We ran HSE06 on substitutional In on the Sn site (next to 2 Si and 2 Sn) in Sn2GeSi11 (space group P1, no. 1) (on 1 of 4 sublattice sites) (remark: doubtful: it includes the strain energy of another functional's geometry) and found that its ΔE_sub is -0.1 eV.